Computed values

compound, space group, case, theory, result
tungsten carbide, P6̄m2, "WC prototype, tensile loading in the [21̄1̄0] direction at fixed hydrostatic pressure P = 8 GPa, other stresses relaxed, stress and strain referenced to equilibrium at P", r2SCAN, true tensile stress (at 30% tensile strain) 62.7 GPa
titanium nitride, Fm3̄m, "ordered alloy with Mo on 1 of 8 Ti sites, neutral Ti7MoN8 cell of symmetry Fm-3m, in tension along [100], other stresses relaxed", RPBE, true tensile stress (at 1% tensile strain) 4.83 GPa; true tensile stress (at 2.5% tensile strain) 11.0 GPa; true tensile stress (at 5% tensile strain) 19.0 GPa; true tensile stress (at 7.5% tensile strain) 24.2 GPa; true tensile stress (at 10% tensile strain) 27.1 GPa; true tensile stress (at 12.5% tensile strain) 28.2 GPa
copper(I) iodide, F4̄3m, under [100] uniaxial tensile stress, PBEsol, true tensile stress (at 15% tensile strain) 5.05 GPa; true tensile stress (at 17.5% tensile strain) 6.00 GPa; true tensile stress (at 20% tensile strain) 6.94 GPa; true tensile stress (at 22.5% tensile strain) 7.90 GPa; true tensile stress (at 25% tensile strain) 8.82 GPa; true tensile stress (at 27.5% tensile strain) 9.71 GPa
copper, Fm3̄m, under [211] uniaxial tensile stress, PBEsol, true tensile stress (at 1% tensile strain) 1.60 GPa; true tensile stress (at 2.5% tensile strain) 3.96 GPa; true tensile stress (at 5% tensile strain) 7.40 GPa; true tensile stress (at 7.5% tensile strain) 10.2 GPa